Computed values

At the RPBE on rescaled r2SCAN geometries level, a pair of Cl atoms, each substituting for Mo, in Mo (space group Im-3m) (108-site supercell) (remark: not checked against measurements; the two sharing one site, which wasn't tried, may be lower; only an order of magnitude, with no vibrational entropy) shows a log₁₀ K_pair at 100 °C (dilute-limit equilibrium ratio of pair concentration to the product of isolated-solute concentrations, all per host atom) of 12.0 and a log₁₀ K_pair at 400 °C (dilute-limit equilibrium ratio of pair concentration to the product of isolated-solute concentrations, all per host atom) of 6.7. According to r2SCAN meta-GGA, the complex of substitutional As_Si with off-centre F_Si in NiSi (space group Pnma) (MnP type structure, 96-site supercell) (remark: not checked against measurements; may include binding to the vacancy beside F; the interaction reaches far, so further shells and periodic images may matter; only an order of magnitude, with no vibrational entropy) has a log₁₀ K_pair at 100 °C (dilute-limit equilibrium ratio of pair concentration to the product of isolated-solute concentrations, all per host atom) of 5.1 and a log₁₀ K_pair at 400 °C (dilute-limit equilibrium ratio of pair concentration to the product of isolated-solute concentrations, all per host atom) of 3.2.